rSCAN predicts that titanium orthosilicate in Cmmm has a direction-averaged hole mass mh (harmonic mean) of 1.784 m_e.